DFT results

r2SCAN run on thortveitite (scandium disilicate) (C2/m), (100) plane strained biaxially by +3%, remaining dimensions unchanged (remark: without LO-TO splitting) finished: highest phonon wavenumber at q = 0 (without LO–TO splitting) = 1123 cm-1
r²SCAN+rVV10 run on W₂TiMoTe₈ (P-6m2) (remark: without LO-TO splitting) finished: highest phonon wavenumber at q = 0 (without LO–TO splitting) = 299 cm-1
r2SCAN run on Ta₂ZnC (R3m) (remark: without LO-TO splitting) finished: highest phonon wavenumber at q = 0 (without LO–TO splitting) = 684 cm-1
LDA run on B11 TiAg (P4/nmm) (remark: without LO-TO splitting) finished: highest phonon wavenumber at q = 0 (without LO–TO splitting) = 308 cm-1
r²SCAN+D3(BJ)-ATM run on Mg₂Si₂GeO₈ (C2) (remark: without LO-TO splitting) finished: highest phonon wavenumber at q = 0 (without LO–TO splitting) = 799 cm-1
PBEsol run on HfTi₃Si₂C₆ (P3m1), -0.75% biaxial strain parallel to (0001) (remark: without LO-TO splitting) finished: highest phonon wavenumber at q = 0 (without LO–TO splitting) = 793 cm-1
PBEsol run on ordered In₀.₅Al₀.₅Se (Pnma) (remark: without LO-TO splitting) finished: highest phonon wavenumber at q = 0 (without LO–TO splitting) = 447 cm-1
PET-MAD-S 1.6 (machine-learned potential) run on Na4BaP2 (R-3m), on the lattice of Na4RaP2 (remark: without LO-TO splitting) finished: highest phonon wavenumber at q = 0 (without LO–TO splitting) = 248 cm-1